Computed values

According to LDA, W$_3$Se$_2$Te$_4$ [No. 156] has a computed E$_g$ of 0.56 eV.
At the QSGW level, Al$_2$SiS [No. 122] shows a computed E$_g$ of 1.98 eV.